DFT results

formula & space group & system & theory & remark & formation energy [eV/atom] \\
\hline
ZrSnPtS$_{6}$ & P3m1, #156 & - & PET-MAD-S 1.6+D3(BJ) (machine-learned potential) & - & -1.01 \\
Ru2CuAl4 & R-3m & - & r²SCAN & - & -0.54 \\
VFeNi$_{4}$ & Cmmm, #65 & - & GGA-PBEsol & doubtful & -0.15 \\
Ta$_{4}$WSe$_{10}$ & R3m, #160 & - & BEEF-vdW & doubtful: it includes the strain energy of another functional's geometry & -0.69 \\
BaSrGa4O8 & P1 & - & HSE & doubtful: it includes the strain energy of another functional's geometry & -2.34 \\
Ir4PtNi & Pm & - & HSE & doubtful: it includes the strain energy of another functional's geometry & 0.07 \\
Nb$_{6}$CoRh & Pm$\bar{3}$, #200 & - & r²SCAN & - & -0.16 \\
Tl$_{2}$NbBr$_{6}$ & C2/m, #12 & - & LAK & doubtful: it includes the strain energy of another functional's geometry & -1.25 \\
Sn3PtNi12 & P4/mmm & - & MACE-MPA-0 (machine-learned potential) & - & -0.14 \\
MgHg$_{2}$S$_{3}$ & P$\bar{3}$m1, #164 & - & SCAN+rVV10 & - & -0.56 \\
PtRhNiAl$_{3}$ & P4mm, #99 & - & SevenNet-l3i5 (machine-learned potential) & - & -0.92 \\
Pt3AgGa2 & P4/mmm & - & MS2 & doubtful: it includes the strain energy of another functional's geometry & -0.46 \\
Mn$_{2}$Pd$_{3}$Ag$_{4}$Au$_{2}$ & C2/m, #12 & ferromagnetic configuration & GGA-PBEsol & - & -0.06 \\
ordered Sc$_{2}$S$_{0.5}$Se$_{2.5}$ & C2/m, #12 & - & AM05 & doubtful: it includes the strain energy of another functional's geometry & -1.73 \\
Zr2Ti3Si4 & P21/c & - & PET-OMAD-S (machine-learned potential) & - & -1.00 \\
BaAg$_{2}$SnSe$_{4}$ & P2, #3 & - & BLYP & doubtful: it includes the strain energy of another functional's geometry & -0.66 \\